DFT results

| formula | case | method | remark | result |
|---|---|---|---|---|
| amorphous In-Ga-Zn oxide (In:Ga:Zn = 5:1:6) | O atom (bonded to 3 In and 2 Zn at 2.10 to 2.29 Å), defect-free, quenched sample 4 | HSE06 on r²SCAN geometries | such values missed their lab check; a learned potential made the glass | ¹⁷O C_Q -1.55 MHz |
| InGaZnO$_{4}$ (amorphous) | O atom (bonded to 2 In and 1 Zn; 3.26 Å from the defect) at interstitial H (charge -1; as a hydroxyl; nearest metals Ga at 2.4 Å, Zn at 2.6 Å, In at 2.8 Å, Ga at 3.1 Å and Zn at 3.3 Å) | HSE06 on r²SCAN geometries | such values missed their lab check; a learned potential made the glass; metals trap two of the electrons, and in HSE06 such forms are almost never as stable as charge +1; includes a lasting rearrangement of the glass | ¹⁷O C_Q 5.70 MHz |
| non-crystalline In–Ga–Zn oxide with [In]:[Ga]:[Zn] = 2:3:1 | O atom (bonded to 2 In and 1 Ga; 3.16 Å from the defect) (the lower in coupling of 2 such) at interstitial H (charge +1; as a hydroxyl; nearest metals In at 2.7 Å, In at 2.8 Å, In at 2.9 Å, In at 2.9 Å and In at 3.0 Å) | HSE06 on r²SCAN geometries | such values missed their lab check; a learned potential made the glass | ¹⁷O C_Q 5.64 MHz |
| a-InGaO (In:Ga = 3:1) | O atom (bonded to 4 In; 3.79 Å from the defect) at an O vacancy holding one H (charge +1; as H on metal; the missing O was bonded to 4 In; nearest metals In at 2.0 Å, In at 2.4 Å, In at 2.5 Å, In at 2.6 Å and In at 3.2 Å) | r²SCAN | such values missed their lab check; a learned potential made the glass | ¹⁷O C_Q -1.97 MHz; quadrupole asymmetry parameter η 0.85 |
| non-crystalline In–Ga–Zn oxide with [In]:[Ga]:[Zn] = 5:1:3 | O atom (bonded to 3 In and 1 Zn at 1.96 to 2.20 Å), defect-free, quenched sample 1 | LAK on r²SCAN geometries | such values missed their lab check; a learned potential made the glass | ¹⁷O C_Q 1.18 MHz |
| non-crystalline In–Ga–Zn oxide with [In]:[Ga]:[Zn] = 10:1:1 | O atom (bonded to 3 In; 3.48 Å from the defect) at an O vacancy holding one H (charge -1; as H on metal; the missing O was bonded to 4 In; nearest metals In at 2.2 Å, In at 2.2 Å, In at 2.2 Å, In at 2.3 Å and In at 3.6 Å) | r²SCAN | such values missed their lab check; a learned potential made the glass; it may ionize in a larger cell; metals trap two of the electrons, and in HSE06 such forms are almost never as stable as charge +1 | ¹⁷O C_Q 5.60 MHz; quadrupole asymmetry parameter η 0.45 |
| amorphous In-Ga-Zn oxide (In:Ga:Zn = 3:1:2) | O atom (bonded to 1 Ga and 3 Zn at 1.83 to 2.11 Å), defect-free, quenched sample 7 | LAK on r²SCAN geometries | such values missed their lab check; a learned potential made the glass | ¹⁷O C_Q 1.73 MHz |
| a-GaZnO (Ga:Zn = 1:1) | O atom (bonded to 2 Ga and 1 Zn; 2.66 Å from the defect) at interstitial H (charge +1; as a hydroxyl; nearest metals Ga at 2.3 Å, Zn at 2.3 Å, Ga at 2.4 Å, Ga at 2.6 Å and Zn at 2.8 Å) | LAK on r²SCAN geometries | such values missed their lab check; a learned potential made the glass | ¹⁷O C_Q 5.53 MHz |
| non-crystalline In–Ga–Zn oxide with [In]:[Ga]:[Zn] = 4:2:3 | O atom (bonded to 3 In and 1 Zn; 3.55 Å from the defect) at interstitial H (charge -1; as a hydroxyl; nearest metals In at 2.4 Å, In at 2.5 Å, Ga at 2.9 Å, Ga at 2.9 Å and In at 3.1 Å) | LAK on r²SCAN geometries | such values missed their lab check; a learned potential made the glass; it may ionize in a larger cell; metals trap two of the electrons, and in HSE06 such forms are almost never as stable as charge +1; includes a lasting rearrangement of the glass | ¹⁷O C_Q -2.46 MHz |
| amorphous In-Ga-Zn oxide (In:Ga:Zn = 1:3:6) | O atom (bonded to 1 Ga and 2 Zn; 2.73 Å from the defect) at an O vacancy (charge 0; the missing O was bonded to 2 Ga and 1 Zn; nearest metals Ga at 1.3 Å, Ga at 1.7 Å, Zn at 2.3 Å, Ga at 3.1 Å and Zn at 3.1 Å) | LAK on r²SCAN geometries | such values missed their lab check; a learned potential made the glass | ¹⁷O C_Q 5.28 MHz |
| amorphous In-Zn oxide (In:Zn = 1:5) | O atom (bonded to 1 In and 3 Zn; 2.61 Å from the defect) at an O vacancy holding two H (charge +2; as one H on metal and a hydroxyl; the missing O was bonded to 1 In and 3 Zn; nearest metals Zn at 1.9 Å, Zn at 2.2 Å, In at 2.3 Å, Zn at 2.8 Å and Zn at 3.1 Å) | HSE06 on r²SCAN geometries | such values missed their lab check; a learned potential made the glass; the sign means little, as η is near 1 | ¹⁷O C_Q 1.38 MHz |
| a-GaZnO (Ga:Zn = 5:1) | O atom (bonded to 2 Ga and 1 Zn; 1.90 Å from the defect) at interstitial H (charge +1; as a hydroxyl; nearest metals Ga at 2.3 Å, Ga at 2.4 Å, Ga at 2.5 Å, Ga at 2.5 Å and Ga at 3.1 Å) | HSE06 on r²SCAN geometries | such values missed their lab check; a learned potential made the glass | ¹⁷O C_Q -4.79 MHz |
| non-crystalline In–Ga–Zn oxide with [In]:[Ga]:[Zn] = 1:3:2 | O atom (bonded to 1 In, 1 Ga and 2 Zn at 1.94 to 2.19 Å) (the lower in coupling of 2 such), defect-free, quenched sample 3 | LAK on r²SCAN geometries | such values missed their lab check; a learned potential made the glass | ¹⁷O C_Q 1.47 MHz |
| non-crystalline In–Ga–Zn oxide with [In]:[Ga]:[Zn] = 2:2:1 | O atom (bonded to 2 In and 2 Zn; 3.57 Å from the defect) at interstitial H (charge +1; as a hydroxyl; nearest metals In at 2.5 Å, In at 2.7 Å, In at 2.7 Å, In at 2.7 Å and Zn at 2.7 Å) | r²SCAN | such values missed their lab check; a learned potential made the glass; includes a lasting rearrangement of the glass | ¹⁷O C_Q 2.75 MHz; quadrupole asymmetry parameter η 0.54 |
| In$_{2}$O$_{3}$ (amorphous) | O atom (bonded to 3 In; 3.15 Å from the defect) at an O vacancy holding two H (charge 0; as two H on metals; the missing O was bonded to 4 In; nearest metals In at 1.8 Å, In at 2.4 Å, In at 2.5 Å, In at 3.1 Å and In at 3.7 Å) | r²SCAN | such values missed their lab check; a learned potential made the glass | ¹⁷O C_Q 4.28 MHz; quadrupole asymmetry parameter η 0.62 |
| Ga$_{2}$O$_{3}$ (amorphous) | O atom (bonded to 3 Ga at 1.81 to 2.05 Å), defect-free, quenched sample 1 | LAK on r²SCAN geometries | such values missed their lab check; a learned potential made the glass | ¹⁷O C_Q 5.07 MHz |